| Crystal | Space group | Functional | DOS near EF (about ±0.4 eV) [states/eV per atom] |
|---|---|---|---|
| triclinic Ta5 W1 | P1̄ | r2SCAN-L | 1.116 |
| monoclinic Au1 Cu1 | C2/m | HSE06 | 0.226 |
| Nb3V2Zn | Cmmm | LDA+SOC | 1.213 |
| monoclinic Ga6 N3 P1 Sb2 | Cm | HSE06 | 0.180 |